DFT results

Formula  Space group  Method  Result
Mg2GeTe2Se2  C2  r²SCAN+rVV10  volume 29 Å³ per atom
Ca₁₂Be₁₇O₂₉  F4̄3m  HSE06 hybrid DFT  calculated band gap 5.1 eV
Mg₂ZnTeS₂  Cmc2₁  r2SCAN meta-GGA  density 3.43 g/cm³; energy above competing phases 78 meV/atom; cohesive energy 3.41 eV/atom
Mn₈WSi₁₅O₄₀  P1̄  r²SCAN+U  calculated band gap with spin-orbit coupling 2.66 eV